compound	space group	functional	E_f [eV/atom]	experimental value
tetragonal Y2Mo2O5	P42/m	r2SCAN+U	-2.69	-
trigonal Li3Cr5NbF18	P321	r2SCAN+U	-2.94	-
tetragonal CoMn3Te4	I-42m	r2SCAN+rVV10	-0.38	-
hexagonal RbSnSb	P63mc	r2SCAN+rVV10	-0.43	-
rhombohedral Na2GeWO6	R-3	r²SCAN	-2.13	-
rhombohedral GaCr(BO3)2	R-3	r2SCAN+U	-2.49	-
half-Heusler MgNiSb	F-43m	GGA-PBE	-0.41	-
cubic Ni4Zn5Sb4	P-43m	r²SCAN	-0.10	-
TlBaAsO4	P212121	HSEsol	-1.92	-
CsCoO2	Cmcm	r²SCAN	-1.43	-
cubic ZrNi4Hg	F-43m	r²SCAN	-0.32	-
rhombohedral Sm2Rh15	R-3m	GGA-PBE	-0.18	-
hexagonal YMgZn	P-62m	r²SCAN	-0.32	-
orthorhombic strontium bromide	Pbcn	r²SCAN	-2.40	SrBr2 (P4/n): formation enthalpy = -717.6 kJ/mol (298 K)
Cs2PaF7	Pmmn	r2SCAN+rVV10	-3.76	-
tetragonal Mn5N3	I4/mmm	r²SCAN	-0.51	-
orthorhombic La4Cu2O4Se3	Amm2	r2SCAN+rVV10	-2.69	-
hexagonal LuMn6Ga2Sn4	P6/mmm	r²SCAN	-0.22	-
orthorhombic FeMoO4Br	Imm2	r2SCAN+U+rVV10	-1.57	-
tetragonal PdPb5Bi4	I4/m	GGA-PBE	-0.04	-
CsSiF5	Pnma	r²SCAN	-3.41	-
rhombohedral Na3Ca2Ac3S8	R-3m	r²SCAN	-2.17	-
trigonal Pd3Sn7Sb2	P-3m1	GGA-PBE	-0.19	-
BaSrMgIrO6	F-43m	r²SCAN	-2.31	-